First-principles data

LuCoGaO4 [R3m] was studied in r2SCAN+U, where its volume equals 12.0 Å³ per atom. Within DFT (r2SCAN), YCu2Ga2 [I4/mmm] is found to have a shear modulus of 38 GPa and a Young's modulus of 101 GPa. Within hybrid DFT (HSE06), CsAuICl₂ [I4/mmm, tetragonal] is found to have a volume of 39.0 Å³ per atom. Within DFT (PBE), NaLa₂CoO₆ [P2₁/c, monoclinic] is found to have a formation energy of -2.24 eV per atom. Within r2SCAN+D4, HClO3 [P1] is found to have a calculated band gap of 3.40 eV. Mg₂VO₃ [Imm2, orthorhombic] was studied in DFT (r2SCAN), where its net magnetic moment equals 0.17 μB per atom. Cu₄Au₃ [R3̄m, rhombohedral] was studied in DFT (r2SCAN), where its volume equals 14.6 Å³ per atom. MoAlB MAB phase was studied in DFT (PBE), where its net magnetic moment equals 0.00 μB per atom. Within DFT (r2SCAN), BaPoF₄ [I4/mcm, tetragonal] is found to have a density of 5.88 g/cm³, an energy above competing phases of 172 meV/atom and a cohesive energy of 4.24 eV/atom. ZrNbAlC [P-3m1] was studied in DFT (r2SCAN), where its shear modulus equals 109.1 GPa and its Young's modulus equals 264 GPa. TlScO2 [R-3m] was studied in DFT (r2SCAN), where its density equals 8.01 g/cm³, its energy above competing phases equals 106 meV/atom and its cohesive energy equals 5.50 eV/atom. Within r2SCAN+rVV10, Sr2HfGeO6 [P4/mbm] is found to have a volume of 12.2 Å³ per atom.